First-principles data

luzonite-type In3GaAs4 (P-43m, #215) was studied in r2SCAN+rVV10, where its per-atom electron population of the occupied As(4s) states equals 1.5, its barycentre of the filled part of the As 4s band referenced to the valence band edge E_v equals -10.71 eV, its per-atom electron population of the occupied As(4p) states equals 3.7 and its barycentre of the filled part of the As 4p band referenced to the valence band edge E_v equals -2.67 eV.

tetragonal CeAuBi2 (P4/nmm, #129) was studied in r2SCAN+rVV10, where its DOS(E_F) (with SOC) equals 0.42 per eV per atom.